[r²SCAN] NaNb3O8 (Ibam): bulk over shear modulus = 3.56, longitudinal sound speed = 6.97 km/s, transverse sound speed = 3.15 km/s, mean sound speed = 3.55 km/s, Debye temperature = 473 K, minimum lattice thermal conductivity = 1.5 W/(m K)
[r²SCAN+U] Sr₅Fe₄WO₁₅ (No. 12): bulk over shear modulus = 1.88, longitudinal sound speed = 6.77 km/s, transverse sound speed = 3.78 km/s, mean sound speed = 4.21 km/s, Debye temperature = 548 K, minimum lattice thermal conductivity = 1.5 W/(m K)
[r²SCAN] Ba₃AlO₄F (No. 62): bulk over shear modulus = 2.15, longitudinal sound speed = 4.82 km/s, transverse sound speed = 2.58 km/s, mean sound speed = 2.89 km/s, Debye temperature = 333 K, minimum lattice thermal conductivity = 0.84 W/(m K)
[r²SCAN] BaZnF₄ (No. 36): bulk over shear modulus = 2.26, longitudinal sound speed = 4.35 km/s, transverse sound speed = 2.29 km/s, mean sound speed = 2.56 km/s, Debye temperature = 311 K, minimum lattice thermal conductivity = 0.82 W/(m K)
[r²SCAN] AlSbO4 (I41md): bulk over shear modulus = 1.70, longitudinal sound speed = 8.30 km/s, transverse sound speed = 4.77 km/s, mean sound speed = 5.29 km/s, Debye temperature = 727 K, minimum lattice thermal conductivity = 2.1 W/(m K)
[r²SCAN] Ba₂GaSn₂ (No. 12) (remark: metallic, and in good metals electrons carry most of the heat): bulk over shear modulus = 1.60, longitudinal sound speed = 3.18 km/s, transverse sound speed = 1.86 km/s, mean sound speed = 2.06 km/s, Debye temperature = 189 K, minimum lattice thermal conductivity = 0.37 W/(m K)
[r²SCAN+rVV10] Ca₂YMgTe₄ (No. 10) (remark: metallic, and in good metals electrons carry most of the heat): bulk over shear modulus = 1.73, longitudinal sound speed = 4.18 km/s, transverse sound speed = 2.39 km/s, mean sound speed = 2.66 km/s, Debye temperature = 256 K, minimum lattice thermal conductivity = 0.52 W/(m K)
[r²SCAN] LaAl3Ge2 (P63/mmc) (remark: metallic, and in good metals electrons carry most of the heat): bulk over shear modulus = 2.23, longitudinal sound speed = 4.83 km/s, transverse sound speed = 2.56 km/s, mean sound speed = 2.86 km/s, Debye temperature = 314 K, minimum lattice thermal conductivity = 0.75 W/(m K)
[r²SCAN] Ca4MnN4 (P-1): bulk over shear modulus = 2.29, longitudinal sound speed = 6.69 km/s, transverse sound speed = 3.51 km/s, mean sound speed = 3.93 km/s, Debye temperature = 475 K, minimum lattice thermal conductivity = 1.3 W/(m K)
[r²SCAN+U] CaCu₃V₄O₁₂ (No. 148): bulk over shear modulus = 1.89, longitudinal sound speed = 8.47 km/s, transverse sound speed = 4.72 km/s, mean sound speed = 5.25 km/s, Debye temperature = 734 K, minimum lattice thermal conductivity = 2.2 W/(m K)
[r²SCAN+rVV10] Sr3LaP3 (P213): bulk over shear modulus = 1.63, longitudinal sound speed = 4.54 km/s, transverse sound speed = 2.64 km/s, mean sound speed = 2.93 km/s, Debye temperature = 288 K, minimum lattice thermal conductivity = 0.60 W/(m K)
[r²SCAN] Mo₂B₃ (No. 63) (remark: metallic, and in good metals electrons carry most of the heat): bulk over shear modulus = 1.79, longitudinal sound speed = 8.35 km/s, transverse sound speed = 4.73 km/s, mean sound speed = 5.26 km/s, Debye temperature = 743 K, minimum lattice thermal conductivity = 2.2 W/(m K)
[r²SCAN] Mg₂As₂O₇·2H₂O (No. 14): bulk over shear modulus = 1.60, longitudinal sound speed = 5.79 km/s, transverse sound speed = 3.38 km/s, mean sound speed = 3.74 km/s, Debye temperature = 513 K, minimum lattice thermal conductivity = 1.5 W/(m K)
[r²SCAN] TiW₅Cr₆ (No. 71) (remark: metallic, and in good metals electrons carry most of the heat): bulk over shear modulus = 2.21, longitudinal sound speed = 5.71 km/s, transverse sound speed = 3.03 km/s, mean sound speed = 3.39 km/s, Debye temperature = 422 K, minimum lattice thermal conductivity = 1.1 W/(m K)
[r²SCAN] CaCoNiP₂ (No. 119) (remark: metallic, and in good metals electrons carry most of the heat): bulk over shear modulus = 1.27, longitudinal sound speed = 6.94 km/s, transverse sound speed = 4.31 km/s, mean sound speed = 4.75 km/s, Debye temperature = 586 K, minimum lattice thermal conductivity = 1.5 W/(m K)
[r²SCAN] Zr₂Be₁₇ (No. 166) (remark: metallic, and in good metals electrons carry most of the heat): bulk over shear modulus = 0.86, longitudinal sound speed = 10.3 km/s, transverse sound speed = 6.97 km/s, mean sound speed = 7.61 km/s, Debye temperature = 1074 K, minimum lattice thermal conductivity = 3.0 W/(m K)